Computed values

Calculations on Sr₃P₂O₈ in P2₁/c with r2SCAN shifted to the HSE06 gap yield a RI (long-wavelength limit) of 1.55, a high-frequency dielectric constant of 2.39, a refractive index n (λ = 589 nm) of 1.56, an optical birefringence (λ → ∞) of 0.022, a birefringence (λ = 589 nm) of 0.023 and an Abbe's number of 69.
With r2SCAN+U shifted to the HSE06 gap, we obtain for KU₂P₃O₁₂ in R3̄c a RI (long-wavelength limit) of 1.63, a high-frequency dielectric constant of 2.64, a refractive index n (λ = 589 nm) of 1.65, an optical birefringence (λ → ∞) of 0.019, a birefringence (λ = 589 nm) of 0.020 and an Abbe's number of 45.
With r2SCAN+U+rVV10 shifted to the HSE06 gap, we obtain for NaWF₆ (sodium tungsten fluoride) in P1̄ a RI (long-wavelength limit) of 1.56, a high-frequency dielectric constant of 2.42, a refractive index n (λ = 589 nm) of 1.58, an optical birefringence (λ → ∞) of 0.038, a birefringence (λ = 589 nm) of 0.041 and a direct absorption onset at α = 1 μm⁻¹ of 3.73 eV.
With r2SCAN shifted to the HSE06 gap, we obtain for Na8Si7O18 in R-3m a RI (long-wavelength limit) of 1.57, a high-frequency dielectric constant of 2.46, a refractive index n (λ = 589 nm) of 1.58, an optical birefringence (λ → ∞) of 0.006, a birefringence (λ = 589 nm) of 0.006 and an Abbe's number of 76.
With r2SCAN shifted to the HSE06 gap, we obtain for K₂BaS₂O₈ in R3̄m a RI (long-wavelength limit) of 1.61, a high-frequency dielectric constant of 2.60, a refractive index n (λ = 589 nm) of 1.62, an optical birefringence (λ → ∞) of 0.003, a birefringence (λ = 589 nm) of 0.004 and an Abbe's number of 81.
Calculations on MgNiGeO4 in Imma with r2SCAN+U shifted to the HSE06 gap yield a RI (long-wavelength limit) of 1.85, a high-frequency dielectric constant of 3.43, a refractive index n (λ = 589 nm) of 1.88, an optical birefringence (λ → ∞) of 0.023, a birefringence (λ = 589 nm) of 0.024 and an Abbe's number of 44.
Calculations on Rb₃Ca₂US₆ (rubidium calcium uranium sulfide) in C2/m with r2SCAN+rVV10 shifted to the HSE06 gap yield a RI (long-wavelength limit) of 2.05, a high-frequency dielectric constant of 4.21, a refractive index n (λ = 589 nm) of 2.13, an optical birefringence (λ → ∞) of 0.055, a birefringence (λ = 589 nm) of 0.070 and an Abbe's number of 18.
Calculations on Tl₃La₂UTe₆ (thallium lanthanum uranium telluride) in C2/m with r2SCAN+rVV10 shifted to the HSE06 gap yield a RI (long-wavelength limit) of 2.95, a high-frequency dielectric constant of 8.69, a refractive index n (λ = 589 nm) of 3.01, an optical birefringence (λ → ∞) of 0.107, a birefringence (λ = 589 nm) of 0.289 and a direct absorption onset at α = 1 μm⁻¹ of 1.38 eV.
With r2SCAN+U+rVV10 shifted to the HSE06 gap, we obtain for Cs2KCrBr6 in Fm-3m a RI (long-wavelength limit) of 1.81, a high-frequency dielectric constant of 3.28, a refractive index n (λ = 589 nm) of 1.87, an Abbe's number of 18, a direct absorption onset at α = 1 μm⁻¹ of 3.45 eV and a computed onset–gap separation (E_onset − E_gap) of 0.25 eV.
With r2SCAN+rVV10 shifted to the HSE06 gap, we obtain for C₁₀H₁₂AgF₄N₂NbO₃ in Cmme a RI (long-wavelength limit) of 1.72, a high-frequency dielectric constant of 2.97, a refractive index n (λ = 589 nm) of 1.76, an optical birefringence (λ → ∞) of 0.178, a birefringence (λ = 589 nm) of 0.202 and an Abbe's number of 26.
Calculations on LiGa(BO₃)(OH)·H₂O in Cc with r2SCAN+rVV10 shifted to the HSE06 gap yield a RI (long-wavelength limit) of 1.50, a high-frequency dielectric constant of 2.26, a refractive index n (λ = 589 nm) of 1.51, an optical birefringence (λ → ∞) of 0.064, a birefringence (λ = 589 nm) of 0.065 and an Abbe's number of 69.
With r2SCAN shifted to the HSE06 gap, we obtain for RbTlS₂O₈ in R32 a RI (long-wavelength limit) of 1.70, a high-frequency dielectric constant of 2.89, a refractive index n (λ = 589 nm) of 1.73, an optical birefringence (λ → ∞) of 0.054, a birefringence (λ = 589 nm) of 0.066 and an Abbe's number of 27.
With r2SCAN shifted to the HSE06 gap, we obtain for Sr₆PaO₈ (strontium protactinium oxide) in Fm3̄m a RI (long-wavelength limit) of 2.01, a high-frequency dielectric constant of 4.04, a refractive index n (λ = 589 nm) of 1.80, a direct absorption onset at α = 1 μm⁻¹ of 1.15 eV, a computed onset–gap separation (E_onset − E_gap) of 0.00 eV and a direct absorption onset at α = 10 μm⁻¹ of 5.73 eV.
With r2SCAN+rVV10 shifted to the HSE06 gap, we obtain for NdSBr in P2₁/c a RI (long-wavelength limit) of 2.24, a high-frequency dielectric constant of 5.02, a refractive index n (λ = 589 nm) of 2.34, an optical birefringence (λ → ∞) of 0.126, a birefringence (λ = 589 nm) of 0.156 and an Abbe's number of 17.
Calculations on BaCuHg2F8 in P-1 with r2SCAN shifted to the HSE06 gap yield a RI (long-wavelength limit) of 1.64, a high-frequency dielectric constant of 2.70, a refractive index n (λ = 589 nm) of 1.67, an optical birefringence (λ → ∞) of 0.040, a birefringence (λ = 589 nm) of 0.047 and an Abbe's number of 39.
With r2SCAN+U shifted to the HSE06 gap, we obtain for Fe₂PO₄Cl in C2/c a RI (long-wavelength limit) of 1.78, a high-frequency dielectric constant of 3.18, a refractive index n (λ = 589 nm) of 1.81, an optical birefringence (λ → ∞) of 0.056, a birefringence (λ = 589 nm) of 0.062 and an Abbe's number of 39.